Computed values

a-InGaZnO₄ at a low density of 4.75 g/cm³, O atom (bonded to 2 In and 2 Ga; 3.13 Å from the defect) at an O vacancy holding two H (charge 0; as two H on metals; the missing O was bonded to 1 In, 1 Ga and 1 Zn; nearest metals Ga at 2.0 Å, Zn at 2.2 Å, In at 2.2 Å, Ga at 3.0 Å and Zn at 3.7 Å) by HSE06 on r2SCAN geometries (remark: such values missed their lab check; a learned potential made the glass) -> ¹⁷O quadrupolar coupling constant C_Q 4.01 MHz